DFT results

| crystal | space group | functional | frequency of the lowest Γ-point optical mode (negative values denote imaginary frequencies) [cm-1] |
|---|---|---|---|
| rhombohedral Al1 B3 N1 Sb3 | R3m, No. 160 | DFT (r2SCAN) | -367.5 |
| cubic Ag1 Pt6 Sb1 | Fm-3m, No. 225 | DFT (r2SCAN) | 12.27 |